Computed values

- Dy₃PbB [Pm3̄m], (1 1 0) surface: PBEsol E_vac − E_F 2.55 eV
- CsLaIn4I8 [I-4]: r2SCAN+rVV10 pressure coefficient of the mean refractive index 97.58 10⁻³ per GPa, max. AOFM for longitudinal acoustic waves 397.03 10⁻¹⁵ s³/kg, maximum n⁷p²/(ρv) for Brillouin scattering 3136 10⁻⁹ m² s/kg
- MgAl2Se4 [I-42m]: HSE06 computed minimum direct band gap 3.19 eV
- KZnAs [P6₃/mmc]: HSE06 computed minimum direct band gap 1.08 eV, ρ 3.71 g/cm3, energy relative to the most stable decomposition products -91 meV per atom
- LiScPt [Cmcm]: BEEF-vdW magnetic moment per atom 0.00 μB per atom
- HfGeO₄ [Cmcm]: r2SCANh, of the electrons alone, at long wavelengths refractive index anisotropy (Δn) 0.114, optical index n 1.866
- PtAu₄ [I4/m]: r2SCAN, from the Fermi surface mean intraband plasma frequency 7.22 eV
- RhSiTe [Pbca]: HSEsol ΔH_f -0.76 eV atom⁻¹
- CsCoMn₂O₆ [C2/m], temperature: 300: r2SCAN+U (remark: without scattering by spins) lattice thermal conductivity along the most conductive direction at room temperature (BTE, r2SCAN+U) 42.75 W m⁻¹ K⁻¹, orientation-averaged κ_ph at room temperature with all elements monoisotopic (Boltzmann transport, r2SCAN with a Hubbard U correction) 28.30 W m⁻¹ K⁻¹, κ_L along a at room temperature (BTE, r2SCAN+U) 42.75 W m⁻¹ K⁻¹, r2SCAN+U phonon thermal conductivity in the b direction at room temperature from the Boltzmann transport equation 40.47 W m⁻¹ K⁻¹, κ_L along c at room temperature (r2SCAN+U, phonon BTE) 4.22 W m⁻¹ K⁻¹
- TbNiGeH2 [P63/mmc]: r²SCAN shear modulus 74 GPa, Young's modulus (Y) 183 GPa
- NaYZn₂Te₄ [P3̄m1], (011̄2) surface: r2SCAN+rVV10 E_vac − E_VBM 5.10 eV
- La₃InPo₆ [Cmc2₁], (2 2 1) surface: r²SCAN E_surf 0.34 J/m^2